Calculated properties

* ScAl₂Ga₃As₆ [P31m, No. 157]: GGA-PBE effective mass of electrons 0.07 m_e